Relaxed structures from a DFT study of interstitial C near the interface of amorphous Al2O3 on amorphous InGa3Zn2O8

They can include metastable forms and reference structures, such as a clean host or a free molecule. Learned potentials proposed many of the starting structures, and made any amorphous part.

A periodic cell (Al104CGa60In20O316Zn40, charge +2), relaxed in HSE06:
541
Lattice="11 11 0 -11 11 0 0 0 25.3497" pbc="T T T"
Ga -2.624 3.964 0.182
O -3.132 9.354 0.176
In 2.44 3.883 0.264
O 7.87 9.267 0.271
O 0.321 9.984 0.316
O 0.299 20.954 0.25
In 2.565 14.956 0.402
Zn -3.713 11.167 0.649
O 5.62 7.089 0.695
O -5.326 7.206 0.686
Zn 7.51 11.226 0.691
Zn 3.535 11.701 0.683
Zn -7.386 11.787 0.66
Ga -1.406 9.165 0.933
Ga 5.58 16.25 0.932
Ga 3.578 18.404 0.944
Ga 3.476 7.261 0.999
Ga -5.229 16.226 0.989
Ga -1.403 20.046 0.999
O -2.045 5.523 1.103
O -5.179 14.2 1.119
O 3.744 16.527 1.089
O 3.73 5.329 1.218
O 1.549 7.722 1.207
O 5.765 14.187 1.183
O 1.649 18.884 1.23
In -0.031 6.254 1.282
C -2.351 15.658 1.271
O -2.056 2.885 1.566
Zn -0.111 2.97 1.579
O 0.047 12.205 1.634
O -3.213 16.505 1.559
In 0.351 17.288 1.551
O 0.335 1.074 1.681
O -7.654 10.251 1.741
O 2.91 13.307 1.678
O -8.018 13.426 1.684
Zn 0.111 14.086 1.671
Zn -9.509 9.91 1.816
O 3.283 10.137 1.768
Zn 1.456 9.648 1.901
O -1.234 15.638 1.867
O -2.078 10.566 2.146
O 8.987 10.516 2.165
O -4.792 11.372 2.24
O 6.278 11.364 2.195
O -1.14 7.853 2.328
O 0.649 4.535 2.391
O 1.235 15.498 2.381
O -1.057 18.769 2.455
Ga -4.994 13.132 2.593
Ga 6.066 13.117 2.6
O -6.978 7.907 2.719
O -4.971 5.545 2.771
Zn -2.686 6.428 2.753
O 3.93 7.774 2.753
O -5.26 16.444 2.973
Zn 3.989 4.611 3.116
O -3.711 8.032 3.144
Ga -0.755 11.439 3.114
Ga 10.279 11.458 3.081
O 7.194 8.061 3.218
Zn -2.3 3.688 3.268
Ga -5.336 7.319 3.337
Ga 5.579 7.277 3.424
Ga -7.103 9.923 3.442
Ga 3.821 9.946 3.49
In -3.709 10.04 3.521
In 7.225 10.083 3.534
Ga -8.236 13.05 3.456
Ga 2.851 13.081 3.475
O 0.35 9.909 3.554
O -3.55 13.625 3.615
O 0.467 20.985 3.571
O -6.386 13.687 3.781
O 1.051 17.757 3.802
O 0.864 6.796 3.935
O 7.296 13.462 3.918
O 4.677 13.566 3.855
Zn -3.846 15.507 3.946
Zn 4.842 15.593 3.904
Zn -2.376 18.061 3.94
Ga -0.352 8.166 3.972
Ga -0.022 19.238 3.967
Ga 1.114 4.883 4.13
O 2.831 11.414 4.138
O -8.049 11.423 4.163
Ga 1.429 15.807 4.173
O -1.012 1.869 4.259
O -2.292 5.256 4.297
Zn 2.73 7.199 4.308
O -0.906 12.829 4.314
Zn 2.93 18.154 4.253
O -5.572 9.768 4.427
O 5.364 9.805 4.443
O 1.698 2.976 4.586
O 2.975 5.25 4.61
O 1.848 13.973 4.692
O 3.206 16.256 4.729
O -2.504 16.46 4.846
O -2.416 10.804 4.948
O -8.067 8.954 4.963
O 2.892 8.98 5.007
O 8.615 10.698 4.973
Ga -2.689 12.71 5.049
O -5.899 7.236 5.136
Zn 1.535 10.427 5.109
O 5.035 7.272 5.204
Zn -9.325 10.461 5.161
Ga 8.298 12.544 5.206
O -1.079 19.001 5.447
Ga -5.68 13.577 5.524
O -1.028 8.104 5.641
Ga 5.466 13.476 5.581
O 5.927 15.272 5.624
O -4.954 15.241 5.689
O -4.447 12.262 5.833
O 0.546 15.732 5.836
Zn -0.313 2.89 5.887
O 0.459 4.717 5.878
Zn -0.291 13.925 5.857
Ga -6.434 8.861 5.967
Ga 4.507 8.88 6.021
O 6.631 12.169 6.096
In -3.188 5.006 6.207
Zn 4.83 5.743 6.261
Zn 4.792 16.852 6.399
O -2.253 2.864 6.495
In 2.362 3.895 6.545
O -2.242 13.863 6.505
Zn -0.291 6.416 6.594
In 2.431 14.837 6.65
Zn -0.254 17.328 6.647
In 9.142 9.614 6.712
In -1.879 9.698 6.698
O 0.534 10.34 6.695
O -7.035 13.489 6.739
O 0.555 21.284 6.663
O 4.074 13.468 6.79
In -3.199 15.965 6.769
O -6.536 10.493 6.939
O 4.51 10.479 7.021
Ga -4.756 10.933 7.107
O -3.933 9.306 7.172
O 7.121 9.217 7.269
Ga 6.287 10.834 7.357
O 1.386 18.1 7.395
O 0.936 2.461 7.466
O -1.832 5.768 7.472
O 1.31 7.118 7.463
O 0.942 13.483 7.507
O -4.708 6.074 7.641
O 3.628 5.122 7.679
O -4.793 17.12 7.664
O -6.791 8.107 7.767
O 4.158 8.124 7.844
Ga 0.825 8.802 7.787
Zn -9.553 11.577 7.847
Zn 1.484 11.595 7.835
O 3.637 16.11 7.768
O -1.668 16.824 7.785
Ga 0.896 19.764 7.778
O -2.034 11.306 8.107
O 8.946 11.285 8.114
Ga -6.546 12.963 8.434
O -0.866 19.753 8.385
O -0.913 8.879 8.483
O -4.862 12.181 8.543
Ga 4.485 12.945 8.496
In -2.934 13.177 8.472
In 8.054 13.227 8.476
Zn 2.875 6.746 8.669
In -4.815 7.9 8.742
Ga 3.837 9.848 8.723
Ga -7.126 9.857 8.657
O 6.161 12.171 8.697
Zn 2.911 17.737 8.703
In 6.142 7.887 8.822
O -3.861 15.047 8.806
O -8.97 9.633 8.871
O 1.983 9.653 8.883
O -7.823 11.79 8.922
Ga -5.62 15.893 8.905
Ga 5.452 15.883 8.944
O -3.88 4.017 9.011
O 3.174 11.791 8.952
Ga 0.372 2.771 9.244
Zn -2.227 5.143 9.231
Ga 0.365 13.751 9.285
O -1.358 3.236 9.523
Zn -2.122 16.068 9.494
O -1.378 14.195 9.575
O 0.283 0.91 9.74
O -5.559 9.71 9.658
O 5.462 9.737 9.67
O -6.475 14.334 9.65
O 4.518 14.334 9.684
O 1.635 3.982 9.825
Ga -1.384 10.936 9.818
Ga 9.611 10.993 9.838
O 0.257 11.909 9.789
Ga -1.522 18.886 9.849
Ga -1.519 7.934 9.924
O 1.62 14.977 9.852
O -6.149 6.34 9.964
O 4.828 6.321 9.977
O -3.244 7.366 9.969
O -3.244 18.333 9.983
O -0.971 6.252 10.376
Zn -9.027 11.129 10.421
Zn 1.938 11.105 10.428
Zn -4.708 11.225 10.528
O 2.069 6.966 10.606
Zn 6.31 11.259 10.585
O -2.81 11.996 10.556
O 8.22 12.033 10.59
O -0.963 17.3 10.578
O 2.085 17.971 10.589
Ga 3.099 3.373 10.831
Ga 3.101 14.364 10.846
O -1.195 20.47 10.927
O -1.197 9.482 11.013
In 0.734 5.449 11.156
In 0.783 16.437 11.193
O 2.99 9.803 11.333
O -8.022 9.822 11.353
O -8.534 12.801 11.573
O 2.46 12.788 11.572
In -1.86 2.618 11.673
Zn -3.142 6.331 11.741
In -1.856 13.532 11.71
Ga 4.456 6.367 11.786
Zn -3.122 17.342 11.777
Ga 4.468 17.378 11.773
Ga 2.2 8.289 11.914
Ga 2.212 19.294 11.899
O -0.022 3.578 11.961
O 3.57 4.679 12.05
O -0.033 14.538 11.982
O -5.665 12.006 12.054
O 5.329 12.03 12.08
O -2.813 15.429 12.107
O 3.553 15.695 12.05
O -2.793 4.464 12.158
O -4.903 6.9 12.431
O 6.09 6.908 12.422
Zn -7.281 11.115 12.586
Zn 3.716 11.12 12.56
O -0.675 1.145 12.832
Ga -1.131 20.079 12.775
Ga 1.117 1.561 12.867
Ga -1.132 9.096 12.867
O -0.68 12.076 12.861
Ga 1.106 12.538 12.856
O 3.498 7.462 12.985
O -2.49 7.845 12.973
O 0.644 8.33 13.019
O 3.499 18.465 12.981
O -2.506 18.864 12.966
O 0.638 19.306 12.976
O 0.621 5.656 13.278
O 0.682 16.61 13.293
Ga -4.806 12.839 13.411
Ga 6.194 12.863 13.429
Ga 6.737 8.252 13.545
O 2.001 11.057 13.532
Ga -4.245 8.234 13.562
O -9.007 11.075 13.554
O -2.961 13.092 13.618
O 8.038 13.112 13.627
Al 0.051 4.066 13.679
O -4.996 14.651 13.673
O 6 14.67 13.685
Al 0.071 15.036 13.698
Al -3.174 4.092 13.845
Zn 4.133 4.135 13.782
O -4.441 10.025 13.8
O 6.548 10.04 13.787
Al -3.173 15.076 13.815
Zn 4.129 15.147 13.779
O 1.285 2.887 14.095
O 1.302 13.847 14.089
Al 0.714 7.051 14.29
O 9.723 10.04 14.339
Al 0.732 18.037 14.256
O -1.272 10.014 14.455
O -1.444 4.032 14.605
Ga -1.541 11.928 14.613
Ga 9.449 11.963 14.569
O -1.446 15.018 14.584
O -3.489 5.595 14.813
Al -7.244 7.49 14.839
Al 3.754 7.481 14.835
O -3.481 16.588 14.786
O 4.238 5.699 15.028
O 4.224 16.699 15.031
O -5.206 7.602 15.106
O 5.808 7.606 15.102
O -7.626 9.29 15.097
O 3.396 9.287 15.086
O -5.473 12.349 15.117
O 5.537 12.359 15.134
Al -8.989 10.462 15.193
Al 2.033 10.457 15.167
O 2.109 6.762 15.267
O -0.653 7.268 15.344
Al -4.514 10.831 15.335
Al 6.497 10.842 15.325
O 2.104 17.779 15.27
O -0.665 18.267 15.262
O 3.319 3.427 15.508
O 3.316 14.422 15.511
Al -5.105 5.779 15.645
Al -5.091 16.781 15.631
Al -2.208 17.477 15.732
Al -2.213 6.48 15.756
Al -1.04 19.989 15.789
O -0.449 1.903 15.892
Al 1.446 2.51 15.868
Al 2.583 5.112 15.898
O 8.103 11.347 15.908
O -2.918 11.36 15.92
O -0.431 12.895 15.898
Al 1.479 13.503 15.861
Al 2.57 16.117 15.885
Al -1.02 8.978 15.954
O -2.703 8.207 16.104
O 0.709 9.633 16.052
O 2.318 11.947 16.052
O -8.715 11.962 16.054
O 0.87 15.267 16.126
O -2.68 19.221 16.075
O 0.64 20.651 16.061
O 0.878 4.273 16.173
Al -6.181 13.688 16.17
Al 4.816 13.691 16.183
Al -1.128 3.565 16.411
Al -1.101 14.566 16.395
O -5.242 9.793 16.533
O 5.778 9.797 16.521
O -5.132 15.113 16.489
O 5.857 15.113 16.497
Al -4.381 8.203 16.744
Al 6.646 8.215 16.724
Al 4.113 9.349 16.723
Al -6.911 9.351 16.743
O -2.839 2.847 16.947
O -1.953 5.167 16.945
O -2.817 13.853 16.936
O -1.931 16.172 16.925
O -6.896 7.637 16.992
O 4.105 7.637 16.992
O -4.249 6.358 17.187
O -4.214 17.368 17.163
Al -3.59 15.394 17.342
Al -3.61 4.394 17.365
Al -2.938 12.201 17.484
Al 8.064 12.188 17.479
O 2.711 5.309 17.635
O -8.11 10.174 17.608
O 2.951 10.171 17.635
O -6.631 12.904 17.642
O 2.708 16.303 17.619
O 4.383 12.917 17.668
O 1.604 2.51 17.829
Al 1.199 9.595 17.787
O 1.628 13.519 17.812
Al 1.135 20.59 17.814
Al -8.273 11.995 17.924
Al 2.757 11.998 17.922
Al 2.956 6.981 18.15
O -0.722 9.095 18.124
Al 2.954 17.972 18.144
Al 1.248 4.335 18.221
O 1.478 7.93 18.25
O -0.611 14.455 18.245
Al 1.27 15.339 18.245
O -0.638 3.443 18.256
O -4.366 11.594 18.338
O 6.632 11.596 18.341
O 1.49 18.93 18.256
O -0.69 20.087 18.268
O 6.959 8.535 18.447
O -4.067 8.515 18.47
O -1.539 11.812 18.494
O 9.437 11.788 18.519
Al -0.002 1.788 18.586
O 0.194 5.706 18.642
O -10.038 11.189 18.634
O 0.985 11.189 18.598
Al 0.026 12.801 18.571
O 0.214 16.719 18.628
Al -3.656 6.817 18.93
Al -3.647 17.838 18.913
Al -1.452 5.032 19.013
Al -0.163 7.413 18.989
Al -1.427 16.044 18.982
Al -0.155 18.423 19.012
O -3.396 4.731 19.093
O -1.921 6.839 19.122
O -3.386 15.712 19.072
O -1.919 17.826 19.12
Al -5.804 12.486 19.169
Al 5.209 12.513 19.206
Al -1.429 10.245 19.346
Al -4.527 10.027 19.392
Al 6.482 10.046 19.376
Al 9.538 10.232 19.408
O -6.2 9.331 19.606
O 4.854 9.317 19.677
O -7.508 11.872 19.651
O 3.486 11.878 19.672
O 3.574 6.813 19.771
O 3.601 17.791 19.753
O 1.967 4.234 20.005
O 6.051 6.404 20.031
O 2.006 15.242 20.012
O -4.934 6.406 20.084
O -4.989 13.857 20.084
O 6.031 13.87 20.129
O -2.928 10.061 20.219
O 0.519 1.871 20.307
O 8.033 10.025 20.271
O 0.577 12.887 20.286
Al -4.793 15.66 20.416
Al -9.962 11.128 20.522
Al 1.113 11.132 20.474
Al 6.218 15.667 20.497
Al -5.997 7.807 20.588
Al 5.017 7.789 20.643
O -8.845 9.72 20.611
O 2.201 9.695 20.577
O -5.216 11.398 20.616
O 5.787 11.42 20.629
Al 3.03 5.469 20.74
O 0.268 7.466 20.715
Al -7.155 10.403 20.673
Al 3.878 10.415 20.698
O 0.265 18.454 20.737
O -1.184 4.713 20.784
O -0.446 10.316 20.772
O -1.13 15.712 20.753
Al 3.063 16.474 20.766
O -0.512 21.325 20.854
Al 1.408 3.043 21.191
Al 1.47 14.041 21.21
O 4.462 4.574 21.314
Al -4.414 12.763 21.409
O 4.477 15.584 21.378
Al 1.847 8.115 21.53
Al 6.601 12.768 21.467
Al 0.193 5.79 21.567
O -4.645 8.554 21.55
Al 0.233 16.787 21.593
Al 1.819 19.131 21.552
O 6.38 8.44 21.661
O -7.289 8.255 21.846
O 1.961 6.246 21.887
O 3.709 8.218 21.887
Al -3.262 9.48 21.857
Al 7.706 9.471 21.925
O -2.714 13.169 21.866
O 8.297 13.217 21.947
Al -2.17 14.927 21.919
O -3.738 15.793 21.909
O 1.996 17.282 21.896
O -3.744 4.807 22.011
Al -2.16 3.975 22.074
O -8.215 13.389 22.136
O 2.834 13.407 22.197
O -9.909 11.348 22.328
O 1.153 11.346 22.266
O 0.622 4.023 22.374
O 0.711 15.063 22.383
O -7.004 10.922 22.497
O 4.009 10.888 22.519
Al -6.807 14.348 22.543
Al -0.221 10.13 22.569
Al 4.234 14.376 22.648
Al -0.29 21.137 22.643
O -1.764 9.002 22.687
O -5.323 13.389 22.801
O -1.804 19.982 22.79
O -3.799 10.986 22.857
O 7.177 10.995 22.887
O 5.712 13.419 22.855
O -0.78 6.03 23.031
Al -8.434 11.833 23.022
Al 2.59 11.835 23.043
O 0.951 8.799 23.061
O -0.708 17.044 23.076
O 0.897 19.789 23.082
Al -4.337 16.729 23.303
Al -4.313 5.747 23.406
O -5.863 6.42 23.41
O 5.112 6.378 23.383
Al -6.689 7.917 23.434
Al -2.47 12.15 23.35
Al 4.312 7.886 23.475
Al -5.535 10.783 23.49
Al 8.466 12.252 23.465
Al -1.565 7.464 23.582
Al 5.455 10.747 23.563
O -1.679 14.769 23.632
Al -1.553 18.431 23.659
O -0.937 11.425 23.8
O -1.734 3.789 23.856
O 10.008 11.473 23.877
Al -0.002 4.286 23.965
O -3.269 7.081 23.966
Al 0.044 15.32 23.973
O -5.516 9.136 24.115
O -3.259 17.959 24.056
O 5.494 9.082 24.175
O -6.997 14.424 24.309
O 4.114 14.476 24.407
O -7.998 8.04 24.612
O -4.418 15.413 24.562
O 3 7.964 24.662
O -8.832 11.722 24.704
O 2.1 11.745 24.699
Al -5.377 13.656 24.682
O -4.291 4.597 24.819
Al 1.16 8.406 24.809
O -3.26 12.805 24.835
Al 5.75 13.545 24.77
Al 1.161 19.412 24.822
O 5.141 11.824 24.922
O -5.726 11.862 24.911
O 7.557 12.843 24.861
O 0.499 2.763 25
O 0.992 5.276 25.044
Al 6.694 8.089 25.043
Al -4.301 8.157 24.976
O 0.362 13.796 25.02
O -0.641 7.801 25.053
Ga -2.784 14.576 25.061
O 1.006 16.274 25.139
Al 0.415 0.86 25.153
Al 0.37 11.908 25.172
O -0.638 18.694 25.171
